DFT results

Compound  System  Functional  Result
entrance-channel complex of the gas-phase BBr3 + CH3C(O)OH → BBr2OC(CH3)(O) + HBr protolysis  singlet  ωB97X-D3(BJ)  d(H–Br) for the bond formed by the reaction 2.19 Å; Mayer bond order of the new H–Br bond made by the reaction 0.16
MoBr4 + H2O2 → Mo(OOH)Br3 + HBr protolysis transition state in the gas phase  triplet path  ωB97X-D3(BJ)  length of the developing hydrogen–bromine bond 1.58 Å; Mayer bond order between the bond-forming H and Br atoms 0.66
entrance-channel complex of the gas-phase MoO2(NH2)Br + NH3 → MoO2(NH2)2 + HBr protolysis  singlet  ωB97X-D3(BJ)  d(H–Br) for the bond formed by the reaction 3.01 Å; Mayer bond order of the new H–Br bond made by the reaction 0.00